HfTi4Se8Te2 [P-3m1], Al substituting for Ti (site 1 of 2), 1 in 12 | rVV10 | density of electronic states g(E) within roughly 0.4 eV on either side of the Fermi level: 0.422 states/eV per atom
SrRuNiO₆ [P312], (112̄0) face, d_slab = 10.0 Å | TASK | highest spin magnetic moment among all atomic sites: 1.250 Bohr magnetons
Mg2NiBr6 [C2/m], sheet, 1 layer | PET-OMat-S+D3(BJ) (machine-learned potential) | E_f: -1.33 eV per atom
Hf4SnS3Se7 [P3m1], P substituting for Se (site 1 of 7), 14.3% P | MGGAC (remark: doubtful) | net spin magnetic moment per cell: 0.102 Bohr magnetons | highest spin magnetic moment among all atomic sites: 0.031 Bohr magnetons
InAl₄PSb₄ [I4̄], (100) face, d_slab = 9.6 Å | DFT-r2SCAN | EA: 4.43 eV
HfIr2In [I4/mmm] | DFT-PBEsol | elastic stiffness constant C13: 175.8 GPa | elastic stiffness constant C33: 347.7 GPa | elastic stiffness constant C44: 118.3 GPa | Poisson's ratio from the Hill-averaged bulk and shear moduli: 0.297 | polycrystalline longitudinal sound velocity: 4.628 km s⁻¹ | polycrystalline shear wave velocity: 2.486 km s⁻¹
Ta₃Mo [P2₁/m], (010) face, d_slab = 4.6 Å | r2SCAN+D3(BJ)+SOC (remark: doubtful: it includes the strain energy of another functional's geometry) | specific surface energy: 3.15 J/m²
GaAlPSb [P2/m], neutral gallium on the phosphorus site (Ga_P), 32-atom simulation cell | r2SCAN+D3(BJ) (remark: doubtful: the moment doesn't fit the electron count, so bands are partly filled on this k-mesh) | net spin magnetic moment per cell: 0.503 Bohr magnetons | highest spin magnetic moment among all atomic sites: 0.066 Bohr magnetons
Mg₇ZnO₈ [P4/mmm], neutral missing magnesium atom (v_Mg) (site 4 of 4), 32-atom simulation cell | SCAN | net spin magnetic moment per cell: 2.002 Bohr magnetons | highest spin magnetic moment among all atomic sites: 0.185 Bohr magnetons
LiSnBr₃ [R3c], (112̄0) face, d_slab = 7.2 Å | DFT-r2SCAN | EA: 3.04 eV
Ca3LaY3Te8 [R-3m], neutral Ca vacancy, 30-atom cell | r2SCAN+D3(BJ)-ATM | density of electronic states g(E) within roughly 0.4 eV on either side of the Fermi level: 0.260 states/eV per atom
BaFeCoP₂ [I4̄m2], neutral missing iron atom (v_Fe), 25-atom simulation cell | HSE12 | density of electronic states g(E) within roughly 0.4 eV on either side of the Fermi level: 0.260 states/eV per atom